Calculated properties

We ran r²SCAN+rVV10 on Ba2BeCl6 (space group Fm-3m) and found that its net moment is 0.00 μB/atom.
We ran r²SCAN on Lu₃YB₄ (space group R-3m) and found that its energy of formation is -0.52 eV/atom.